We ran DFT (r2SCAN) on the 180° polarization domain wall on (10-10) in wurtzite-structure MgS (the zigzag inversion boundary IDB*, at +3% biaxial strain across the polar axis) (remark: not checked against measurements) and found that its wall energy is 62.1 mJ/m², its barrier for the whole wall to move one step is 124.1 mJ/m² and its change in polarization across the wall is 95.0 μC/cm².
When the 180° polarization domain wall on (11-20) in wurtzite-structure Al0.583Y0.417N (the armchair inversion boundary, one random arrangement of 240 sites) is calculated with r2SCAN on r2SCAN+rVV10 geometries (remark: not checked against measurements), the wall energy is 152 mJ/m² and the mean barrier for the wall to move one step, held flat is 170 mJ/m².
When the 180° polarization domain wall on (21-30) in wurtzite-structure AlN (an IDB* with a kink every 2½ cells, whose step moves those kinks, at -4% biaxial strain across the polar axis) is calculated with r2SCAN+rVV10 (remark: not checked against measurements), the wall energy is 349.1 mJ/m², the barrier for the whole wall to move one step is 305.6 mJ/m² and the change in polarization across the wall is 310.0 μC/cm².
When the 180° polarization domain wall on (10-10) in wurtzite-structure ZnS (the zigzag inversion boundary IDB*) is calculated with LDA on r2SCAN+rVV10 geometries (remark: not checked against measurements), the wall energy is 178.7 mJ/m² and the barrier for the whole wall to move one step is 277.2 mJ/m².
When an (010)-oriented 180° domain boundary in polar orthorhombic Hf0.250Zr0.750O2, space group Pca2_1 (with the tetragonal pattern kept and the polar layers in register, one random arrangement of 216 sites) is calculated with r2SCAN on r2SCAN+rVV10 geometries (remark: not checked against measurements), the wall energy is 314 mJ/m² and the mean barrier for the wall to move one step, held flat (with oxygen staying in its cation tetrahedron) is 29 mJ/m².
When an (010)-oriented 180° domain boundary in polar orthorhombic Hf0.5Zr0.5O2, space group Pca2_1 (with the tetragonal pattern kept and the polar layers in register, cations ordered in planes that alternate along c, at -2% biaxial strain across the polar axis) is calculated with r2SCAN+rVV10 (remark: not checked against measurements), the wall energy is 431.6 mJ/m², the barrier for the whole wall to move one step (with oxygen staying in its cation tetrahedron) is 35.3 mJ/m², the field that removes the barrier for the whole wall to move at 0 K (with oxygen staying in its cation tetrahedron) is 2.8 MV/cm, the change in polarization across the wall (with oxygen staying in its cation tetrahedron) is 120.7 μC/cm² and the expansion across the wall is 10 pm.
When the 180° polarization domain wall on (11-20) in wurtzite-structure AgI (the armchair inversion boundary, at -3% biaxial strain across the polar axis) is calculated with DFT (PBEsol) (remark: not checked against measurements; a lower form on the path isn't counted), the wall energy is -1.1 mJ/m².
We ran PBEsol on r2SCAN+rVV10 geometries on the 180° polarization domain wall on (10-10) in wurtzite-structure Ga0.667Y0.333N (the zigzag inversion boundary IDB*, one random arrangement of 216 sites) (remark: not checked against measurements) and found that its wall energy is 153 mJ/m² and its mean barrier for the wall to move one step, held flat is 291 mJ/m².